Compound & Symmetry & Case & Functional & Remark & Result \\
\hline
CH3N(CH3)CH2CHN(CH3)CH3/NiSi(010) (Ni/Si-terminated, axis convention b < a < c) & - & - & RPBE//rev-vdW-DF2 & the same calculation in rev-vdW-DF2 missed its lab check & formation energy (against CH4(g), NH3(g) and H2(g)) 7.32 eV \\
interstitial O at the coincidence interface of B20 CoSi(001) with two sheets of graphene & - & most stable site, one solute atom per 0.77 nm², matched at 4:15 surface cells, rotated by 15°, graphene strained by 0.8% and -3% & r²SCAN+rVV10 & an idealized interface, with no sites tried inside the graphene; may not be fully relaxed; the host has moments that may be an artifact; the interface was relaxed in a higher electronic state & shortest O-Si distance from the solute 1.73 Å; shortest O-Co distance from the solute 1.93 Å; Bader charge of the O solute -1.58 e; Voronoi volume of the O solute 12.4 Å³ \\
gas-phase reaction WOF4(PH3) → WOF4 + PH3 & - & - & ωB97M(2)//PBE0-D3(BJ) & this method missed its lab check & bond dissociation enthalpy at 298 K 47.3 kJ/mol \\
the reaction TaCp(CO)* → Ta(Cp)* + CO* on N-terminated ε-TaN(10-11) & - & - & r²SCAN+rVV10//rev-vdW-DF2 & this method puts whole depositions too far uphill & reaction energy (each species adsorbed separately) 1.14 eV \\
InGaZnO4 in a low-density amorphous state at 4.75 g/cm³ & - & Ga atom (neighbours O at 1.79, 1.82, 1.82 and 1.92 Å; nearest metal Zn at 2.94 Å; 2.55 Å from the defect) at interstitial H (charge +1; as a hydroxyl; nearest metals Ga at 2.6 Å, In at 2.8 Å, Ga at 2.9 Å, Zn at 3.0 Å and Zn at 3.4 Å) & HSE06 on r²SCAN geometries & such values missed their lab check; a learned potential made the glass & quadrupole coupling C_Q of ⁷¹Ga 25.8 MHz; field-gradient asymmetry η 0.19 \\
the gas-phase reaction Ca(OtBu)2 → Ca(OH)(OtBu) + Me2C=CH2 & - & - & PBE0-D3(BJ) & - & magnitude of the transition state's imaginary frequency 1110 cm-1; C-H distance in the transition state (breaking bond) 1.636 Å; O-C distance in the transition state (breaking bond) 1.535 Å; O-H distance in the transition state (forming bond) 1.093 Å \\
2H-WSe2 & P63/mmc & B on W's site & r²SCAN+rVV10 & this charge state isn't settled & Bader charge of the B atom (defect charge 0) 0.78 e; Bader charge of the B atom (defect charge -1) 0.76 e \\
amorphous In2O3 & - & In atom (bonded to 6 O at 2.10 to 2.30 Å), defect-free, quenched sample 3 & r²SCAN with semicore states & such values missed their lab check, which had only other elements; a learned potential made the glass & quadrupole coupling C_Q of ¹¹⁵In -226 MHz \\
gas-phase dissociative electron attachment e⁻ + Hf(MeCp)2(OMe) → Hf(MeCp)(OMe) + MeCp⁻ & - & - & B2GP-PLYP-D3(BJ)//ωB97X-D3(BJ) & not checked against measurements & thermochemical threshold energy at 0 K 2.91 eV \\
the product complex of the gas-phase ligand exchange RuCl4 + BH3 → RuHCl3 + BH2Cl & - & singlet & PBE0-D3(BJ)//ωB97X-D3(BJ) & not checked against measurements; a ground state's spin is unsure & enthalpy at 298 K relative to the separated reactants -131.6 kJ/mol \\
clean ruthenium (0001) surface & - & reaction AlMe3 → AlCH3* + CH3* + CH3* (in which further bonds part too; AlMe3 = trimethylaluminium), A = 1.01 nm², P = 10 Pa & transition-state theory on optB88-vdW//r²SCAN+rVV10 & r2SCAN+rVV10 missed its lab check on sticking probabilities; an upper limit; no saddle was found; other bonds change too & log10 of the net rate per site in s⁻¹, ignoring competing reactions (150 °C) 4.5; log10 of the net rate per site in s⁻¹, ignoring competing reactions (250 °C) 4.4; log10 of the net rate per site in s⁻¹, ignoring competing reactions (350 °C) 4.4; log10 of the net rate per site in s⁻¹, ignoring competing reactions (450 °C) 4.2 \\
YRh5 & P6/mmm & r2SCAN-relaxed structure & r2SCAN & - & mean Fermi velocity 4.38 ×10⁵ m/s \\
gas-phase reaction SiCl2(NH3) → SiCl2 + NH3 & - & - & r²SCAN-D4//PBE0-D3(BJ) & not checked against measurements & bond dissociation enthalpy at 298 K 92.3 kJ/mol \\
Si3H8* dissociation into SiH3SiH2SiH2* + H* on ScSi(010) (Sc/Si termination, c < a < b setting) & - & - & optB88-vdW//rev-vdW-DF2 & the same calculation in rev-vdW-DF2 missed its lab check; it probably has a faster way to split & activation barrier from the adsorbed reactant 0.09 eV; energy of the transition state relative to the gas-phase reactant -2.13 eV \\
an adlayer of atomic Mo on Si-terminated tetragonal MoSi2(112) & - & 1.24 nm² cell & RPBE//rev-vdW-DF2 & not checked against measurements; the surface itself rearranges; at best metastable in rev-vdW-DF2; lies above a mixture of thinner and denser layers in rev-vdW-DF2; may be far too high, as forms that rebuild the surface were set aside & mean formation energy per adsorbate (12.9 per nm², against Mo(s)) 0.57 eV \\
gas-phase ligand exchange Ru(Me-amd)2(CO)2 + BH3 → RuH(Me-amd)(CO)2 + BH2N(C(CH3)(NCH3))(CH3) & - & Me-amd: N,N'-dimethylacetamidinate & PBE0-D3(BJ)//ωB97X-D3(BJ) & not checked against measurements & transition-state enthalpy at 298 K (relative to the separated reactants, singlet path, step 2 of 2) -75.0 kJ/mol \\
Li2AuGa & F-43m & r2SCAN-relaxed structure & LAK + Boltzmann transport with a constant mean free path & the same calculation in r2SCAN missed its lab check & ordinary weak-field Hall coefficient at 295 K (negative if electron-like) 0.553 ×10⁻¹⁰ m³/C \\
Li/Si co-substituted wurtzite AlN with cation-site fractions of 12.5% Li and 25% Si & - & zero stress, one Al30Si12Li6N48 special quasirandom structure (SQS), single-domain & r2SCAN & not checked against measurements & elastic constant C11 368 GPa; elastic constant C12 118 GPa; elastic constant C13 95 GPa; elastic constant C33 354 GPa; elastic constant C44 115 GPa \\
a rearranged form of amorphous Si3N4 with NH2 and NH, after replacing 3.4 NH2 per nm² by Br & - & 1.16 nm² cell & r²SCAN+rVV10 & a rebuilt layer, which a real surface needn't reach; one patch of a glass that a learned potential made & mean Bader charge (added Br bonded to 1 Si) -0.73 e; mean Br-Si bond length (added Br bonded to 1 Si) 2.254 Å \\
clean tungsten (110) surface & - & MoO2Cl2 adsorbed on a full inhibitor layer of butanal (bound by butanal → C4H7O* + ½ H2; 4.0 per nm²), 1.48 nm² of surface per supercell & optB88-vdW//r²SCAN+rVV10 & not checked against measurements & molecular adsorption energy (negative if bound) -1.35 eV \\
surface reaction SiF3I* → SiF3* + I* on the Si-terminated PtSi(011) surface (axes b < a < c) & - & - & rev-vdW-DF2 & not checked against measurements & reaction energy (each species adsorbed separately) -1.50 eV \\
gas-phase dissociative electron attachment e⁻ + InH3(NMe3) → InH3⁻ + NMe3 & - & - & r²SCAN-D4//ωB97X-D3(BJ) & not checked against measurements & thermochemical threshold energy at 0 K 0.27 eV \\
gas-phase CF3CN fragmentation yielding CF3 and CN & - & parent molecule: trifluoroacetonitrile & CCSD(T)//ωB97X-D3(BJ) & not checked against measurements & bond dissociation energy at 0 K 4.81 eV \\
LuGe2 & Cmcm & (101) top surface, current along [10-1], single crystal with fully diffuse surfaces & r²SCAN + a Boltzmann size-effect model & not checked against measurements; its bulk resistivity comes from a calculation that missed its lab check & thin-film resistivity at 295 K (5 nm thick) 28.5 μΩ cm; thin-film resistivity at 295 K (10 nm thick) 23.9 μΩ cm; thin-film resistivity at 295 K (20 nm thick) 21.5 μΩ cm \\